Crystal  Space group  System  Functional  Remark  Result  observed
MnV2O6  C2/c  (110) surface, ending in O (out of VO) over V (out of VO) and 2 O, from the bulk band edges  HSE06  -  VBM depth below vacuum 8.17 eV  -
rhombohedral Ca$_{2}$O$_{8}$Pt$_{3}$  R-3m, no. 166  calcium self-interstitial, reservoirs: phases into which the host would decompose  r2SCAN with HSE06 band edges  further charges may be stable  E$_{f}$(q = +2, E$_{F}$ = E$_{VBM}$) 1.28 eV; E$_{f}$(q = +1, E$_{F}$ = E$_{VBM}$) 3.23 eV; E$_{f}$(q = 0, E$_{F}$ = E$_{VBM}$) 4.33 eV  -
hexagonal AgGeSc  P-62m, no. 189  (0001)-oriented surface, outermost layer Sc$_{3}$Ge, subsurface Ag$_{3}$Ge$_{2}$  r²SCAN  -  electron work function 3.85 eV  -
CaF2  Fm-3m  Na on Ca's site next to O on F's site  HSE06  the host may rearrange around O_F(+2)  binding energy of the complex for (Na$_\text{Ca}$–O$_\text{F}$)$^{••}$ from Na$_\text{Ca}^{×}$ + O$_\text{F}^{••}$ (> 0 is attractive) 1.41 eV  -
α-As$_{2}$Te$_{3}$  -  arsenic-site zirconium, Wyckoff 4i, x = 0.29, y = 0, z = 0.86, growth conditions giving the defect its lowest formation energy  r2SCAN+rVV10 with HSE06 band edges  further charges may be stable  E$_{f}$(q = +1, E$_{F}$ = E$_{VBM}$) 0.38 eV; E$_{f}$(q = -1, E$_{F}$ = E$_{VBM}$) 1.85 eV; E$_{f}$(q = -2, E$_{F}$ = E$_{VBM}$) 2.73 eV; E$_{f}$(q = -3, E$_{F}$ = E$_{VBM}$) 3.57 eV  -
rhombohedral AlGa$_{2}$Rh$_{4}$Y  R-3m, no. 166  (0001)-oriented surface, outermost layer half a plane of Y, subsurface Rh  r²SCAN  -  surface energy 1.54 J m⁻²  -
tetragonal CaCuO$_{2}$  P4/mmm, no. 123  -  r²SCAN  -  magnetization M 0.00 μ_B/atom  -
Sr$_{0.875}$Ca$_{0.125}$SnO$_{3}$  Pnma, no. 62  substitutionally disordered alloy  HSE06  -  calculated E$_{gap}$ with SO coupling 3.60 eV; calculated minimum direct band gap 3.66 eV; calculated bowing parameter b of the energy gap 0.14 eV  -
57R-CSi  R3m, no. 160  (01-12)-oriented surface, outermost layer CSi (out of Si4C4), subsurface half a plane of Si4C4, Si3C3 (out of Si4C4), Si2C2 (out of Si3C3) and Si4C4 and, on the other side, outermost layer CSi (out of Si3C3), subsurface CSi (out of Si4C4), half a plane of Si4C4, Si4C4, Si3C3 (out of Si4C4) and Si3C3  r²SCAN  -  avg. surface energy γ$_{s}$ 3.74 J m⁻²; half the trace of the mean surface stress tensor (tensile positive) -0.8 N/m  CSi (phase not stated): mean surface energy 2.8 J/m² (ceramic)
Sr2Co0.25Ca0.75WO6  P-1  random alloy  HSE06  -  calculated bandgap 3.72 eV  -
orthorhombic Mo$_{2}$O$_{8}$RbSm  Pbcn, no. 60  hydrogen interstitial, under the most favorable growth conditions for the defect  r2SCAN with HSE06 band edges  -  E$_{f}$(q = +1, E$_{F}$ = E$_{VBM}$) -2.14 eV; E$_{f}$(q = 0, E$_{F}$ = E$_{VBM}$) 1.72 eV; E$_{f}$(q = -1, E$_{F}$ = E$_{VBM}$) 6.28 eV  -
6H-SZn  P6$_{3}$mc, no. 186  -  r²SCAN  -  energy above the hull (EAH) 0.0 meV/atom; cohesive energy of the solid 3.19 eV per atom; ρ 4.13 g/cm3  density 4.099 g/cm³ (6H); SZn (phase not stated): cohesive energy 615.51 kJ/mol, or 3.1897 eV per atom (atomisation enthalpy at 298 K)
SrSeO3  Pnma  (011) surface, ending in O over Sr, from the bulk band edges  r²SCAN  -  VBM depth below vacuum 6.25 eV  -
Si3N4  -  Zr migration by the interstitial mechanism, β-phase, charge +2, unpaired electrons: 2  RPA+ on r2SCAN's orbitals  this method missed its lab check  migration barrier along [0 0 1] 0.69 eV  -
cubic Ga$_{5}$O$_{12}$Y$_{3}$  Ia-3d, no. 230  self-trapped electron polaron  r²SCAN  no self-trapped carrier was found  self-trapping energy 0.00 eV  -
tetragonal CsHS  I4/m, no. 87  (101)-oriented surface, outermost layer H, subsurface CsS$_{2}$H, from the bulk band edges  HSE06  -  VBM depth below vacuum 5.19 eV  -
orthorhombic K$_{2}$PdS$_{2}$  Immm, no. 71  (001)-oriented surface, outermost layer K, subsurface PdS$_{2}$  r²SCAN  -  occupied surface-state energy referenced to the valence band top 0.15 eV; scalar surface stress ½ Tr f (positive if tensile) 0.3 N/m  -
monoclinic ordered AgAlSe$_{1.5}$S$_{0.5}$  C2, no. 5  selenium vacancy, Wyck. 2a, frac. coords. 0 0.71 0  DD-RSH-CAM  -  transition level ε(+2/0) measured from the VBM 1.41 eV; transition level ε(+2/0) measured down from the CBM 1.71 eV; transition level ε(0/-1) measured from the VBM 2.48 eV; transition level ε(0/-1) measured down from the CBM 0.64 eV  -
Pb2(BO3)Br  P321  Pm on Pb's site  r2SCAN with HSE06 band edges  4f levels left out  transition level ε(+1/0) measured from the VBM 3.59 eV; transition level ε(+1/0) measured down from the CBM 0.69 eV  -
CsRb2CdH5  I4/mcm  In on Cd's site  HSE06  further charges may be stable  transition level ε(+1/-1) measured from the VBM 2.85 eV; transition level ε(+1/-1) measured down from the CBM 0.93 eV  -
OZn  -  zinc-site aluminum paired with the oxygen vacancy  HSE06  shallow levels aren't counted  maximum stable charge 3 e; most negative thermodynamically stable charge state 1 e  -
arsenopyrite-type P$_{2}$Rh  -  phosphorus-site oxygen, atomic position 4e: 0.34, 0.62, 0.13  r2SCAN with HSE06 band edges  further charges may be stable  transition level ε(+1/0) measured from the VBM 0.53 eV; transition level ε(+1/0) measured down from the CBM 0.29 eV  -
tetragonal ordered CdSn$_{0.5}$Si$_{0.5}$P$_{2}$  I-4, no. 82  (110)-oriented surface, outermost layer P, subsurface CdSn, from the bulk band edges  HSE06  -  VBM depth below vacuum 5.67 eV  -
Sr2P6O17  P21  O vacancy, site 2a at 0.46 0.52 0.56  r2SCAN with HSE06 band edges  further charges may be stable  transition level ε(+2/0) measured from the VBM 2.61 eV; transition level ε(+2/0) measured down from the CBM 4.88 eV  -